Simulation summary

Calculations on the reaction Ru(C2H5)Cp(CO)2(g) + 7/2 N2H4(g) → Ru(s) + 7 HCN(g) + 2 CO(g) + 17/2 H2(g) with r2SCAN+rVV10//rev-vdW-DF2 (remark: this method missed its lab check, putting depositions too far uphill) yield an electronic reaction energy of 11.53 eV, a reaction free energy with each gas at 1 bar (200 °C) of 0.46 eV, a reaction free energy with each gas at 1 bar (300 °C) of -1.35 eV and a reaction free energy with each gas at 1 bar (400 °C) of -3.17 eV. With rev-vdW-DF2, we obtain for B substituting for one Ti atom at a depth of 1.8 Å in Si-terminated C54 TiSi2(111) (axes a < b < c, B relaxes off the site) (remark: this method missed its lab check on pure metals; the clean surface is partly reconstructed; a host atom moved far off its site; metastable, as the impurity lies lower away from the site; reference state: metastable, as the impurity lies lower away from the site) a segregation energy (from the like site 4.7 Å deep, negative if this site is favored) of -0.76 eV.